Formula, System, Functional, Remark, Result
non-crystalline In2O3, "reaction In-O + CH3OH → In-OCH3 + H-O of one molecule with one In-O bond, one representative scissile bond (2.16 Å), attacked In centre bound to 6 O, leaving-group O bound to 4 In at 100°, 110° and 127° to the scissile bond", PBE0-D3(BJ) on r2SCAN+rVV10 geometries, the same calculation in r2SCAN+rVV10 missed its lab check on reaction energies; a learned potential made the glass; other bonds change too; the search is unsure in glasses with a metal; the molecule falls apart with no barrier; includes a lasting rearrangement of the glass, "ΔE_rxn (vs. free molecule + empty glass, negative = favourable) 2.76 eV"
"In-Ga-Zn oxide (amorphous, 1:2:1 metal atomic ratio)", "O atom (bonded to 1 In and 2 Ga; 3.23 Å from the defect) at an O vacancy (charge 0; the missing O was bonded to 1 In, 1 Ga and 1 Zn; nearest metals Ga at 1.7 Å, Zn at 1.7 Å, In at 2.9 Å, Ga at 3.1 Å and Ga at 3.2 Å)", LAK on r2SCAN geometries, such values missed their lab check; a learned potential made the glass; includes a lasting rearrangement of the glass, ¹⁷O quadrupole coupling C_Q (eQV_zz/h) 6.30 MHz